Q: What does harmonic transition-state theory on RPBE//rev-vdW-DF2 give for the bond-breaking step CH3CH2I* → CH3CHI* + H* on iodine-precovered iridium (111), 4.8 I nm⁻² (1.03 nm² cell) (remark: an adsorbed state may be short-lived)?
A: The 300 °C reverse rate constant per site at unit coverages, log10(k/s⁻¹) is 6.3.